Crystal; Space group; Case; experimental value; Theory; Result
Hf2Ta2C3; R-3m; -; -; r²SCAN; "ρ_calc 13.73 g/cm3; energy above the convex hull of competing phases 3 meV/atom; cohesive energy of the solid 8.28 eV/atom; D(EF) 0.22 per eV per atom"
Nb2MoO8; P1; -; -; r²SCAN+rVV10; "ρ_calc 4.43 g/cm3; energy above the convex hull of competing phases 23 meV/atom; cohesive energy of the solid 6.45 eV/atom"
Li3RuO4; P2/c; -; -; r²SCAN; "ρ_calc 4.35 g/cm3; energy above the convex hull of competing phases -23 meV/atom; cohesive energy of the solid 4.61 eV/atom"
Sc7Mg5; Cm; -; -; r²SCAN; "ρ_calc 2.51 g/cm3; energy above the convex hull of competing phases 37 meV/atom; cohesive energy of the solid 3.06 eV/atom; D(EF) 0.75 per eV per atom"
Zn2Fe7O12; I41/amd; -; -; r²SCAN+U; "ρ_calc 5.21 g/cm3; energy above the convex hull of competing phases 6 meV/atom"
Y2Zr3Ge4; Pnma; -; -; r²SCAN; "ρ_calc 6.50 g/cm3; energy above the convex hull of competing phases 9 meV/atom; cohesive energy of the solid 5.51 eV/atom; D(EF) 0.56 per eV per atom"
PdAl2; Fm-3m; -; -; r²SCAN; "ρ_calc 5.19 g/cm3; energy above the convex hull of competing phases 38 meV/atom; cohesive energy of the solid 4.40 eV/atom; D(EF) 0.37 per eV per atom"
antiperovskite Ca3BiN; -; -; -; r²SCAN+rVV10; "ρ_calc 4.95 g/cm3; energy above the convex hull of competing phases -130 meV/atom; cohesive energy of the solid 4.05 eV/atom"
Zn3Ga2Ge3N8; P-4; -; -; r²SCAN; "ρ_calc 6.10 g/cm3; energy above the convex hull of competing phases 12 meV/atom; cohesive energy of the solid 4.16 eV/atom"
Zr3N4; Pnma; -; Zr3N4 (cubic (c-Zr3N4), I-43d): density = 7.15 g/cm³; r²SCAN; "ρ_calc 6.62 g/cm3; cohesive energy of the solid 6.91 eV/atom"
Pr3BiO6; R-3; -; -; HSE06; "ρ_calc 6.87 g/cm3; energy above the convex hull of competing phases 59 meV/atom"
Sc17B36Sb; R-3m; -; -; r²SCAN; "ρ_calc 3.87 g/cm3; energy above the convex hull of competing phases 50 meV/atom; cohesive energy of the solid 6.25 eV/atom; D(EF) 0.22 per eV per atom"
Ba4LaO5; I4; -; -; r²SCAN+rVV10; "ρ_calc 6.39 g/cm3; energy above the convex hull of competing phases 17 meV/atom; cohesive energy of the solid 5.64 eV/atom; D(EF) 0.21 per eV per atom"
CaNb2O6; Fm-3m; -; CaNb2O6 (orthorhombic, Pbcn): density = 4.7 g/cm³ (single crystal, directly measured, not X-ray, direct density measurement); r²SCAN+rVV10; "ρ_calc 4.41 g/cm3; energy above the convex hull of competing phases 150 meV/atom; cohesive energy of the solid 6.67 eV/atom"
SrNi7C32O32; R3; no spin; -; r²SCAN+rVV10; "ρ_calc 1.98 g/cm3; cohesive energy of the solid 5.82 eV/atom; D(EF) 0.31 per eV per atom"
BiGaO3; Pcca; -; -; r²SCAN; "ρ_calc 7.77 g/cm3; energy above the convex hull of competing phases 16 meV/atom; cohesive energy of the solid 4.38 eV/atom"
GdZnGaGe2; P3m1; -; -; r²SCAN; "ρ_calc 6.98 g/cm3; energy above the convex hull of competing phases 13 meV/atom; cohesive energy of the solid 3.67 eV/atom; D(EF) 0.12 per eV per atom"
Sr3MnTiO7; I4mm; -; -; r²SCAN+U; "ρ_calc 5.28 g/cm3; energy above the convex hull of competing phases 11 meV/atom"
BaZnGe; P63/mmc; -; -; r²SCAN+rVV10; "ρ_calc 5.61 g/cm3; energy above the convex hull of competing phases -44 meV/atom; cohesive energy of the solid 3.26 eV/atom; D(EF) 0.17 per eV per atom"
Sc2BC2; I4/mmm; -; -; r²SCAN+rVV10; "ρ_calc 3.52 g/cm3; energy above the convex hull of competing phases -21 meV/atom; cohesive energy of the solid 6.75 eV/atom; D(EF) 0.34 per eV per atom"
Ga15NbSe40; P1; -; -; r²SCAN+rVV10; "ρ_calc 4.96 g/cm3; energy above the convex hull of competing phases 62 meV/atom; cohesive energy of the solid 3.32 eV/atom"
LiHf3N4; I4/mmm; -; -; r²SCAN+rVV10; "ρ_calc 11.24 g/cm3; energy above the convex hull of competing phases 11 meV/atom; cohesive energy of the solid 6.99 eV/atom; D(EF) 0.13 per eV per atom"
SrRu2B2; I4/mmm; -; -; r²SCAN; "ρ_calc 6.17 g/cm3; energy above the convex hull of competing phases -25 meV/atom; cohesive energy of the solid 5.75 eV/atom; D(EF) 0.42 per eV per atom"
NaMg4Pd5; P4/mmm; -; -; r²SCAN; "ρ_calc 6.69 g/cm3; energy above the convex hull of competing phases 17 meV/atom; cohesive energy of the solid 3.44 eV/atom; D(EF) 0.26 per eV per atom"